With PBEsol+D3, we obtain for Zn₇STe₆ in I-4m2, tetragonal (remark: doubtful: it includes the strain energy of another functional's geometry) a heat of formation of -0.25 eV/atom.